Calculated properties

| Formula | Space group | System | Method | Result |
|---|---|---|---|---|
| ordered GaTe0.125Se0.5S0.375 | P3m1 | -0.8% (0001) biaxial strain | r²SCAN+D3(BJ) | elastic strain energy 1.386 meV/atom; mean in-plane stress σ_∥ (positive = tensile) -1.049 GPa |
| SnTiZrS6 | R3 | +2% (0001) biaxial strain | DFT (LDA) | elastic strain energy 6.970 meV/atom; mean in-plane stress σ_∥ (positive = tensile) 2.905 GPa |
| In7GaSe4S4 | P3m1 | +1.5% biaxial strain in the (0001) plane | rev-vdW-DF2 | elastic strain energy 2.912 meV/atom; mean in-plane stress σ_∥ (positive = tensile) 1.133 GPa |
| NbHf2TiO8 | Cm | uniaxial strain ∥ [001]: +2.4%, transverse dimensions constant | SevenNet-l3i5 (machine-learned potential) | elastic strain energy 6.833 meV/atom; uniaxial normal stress (compression negative) 6.564 GPa |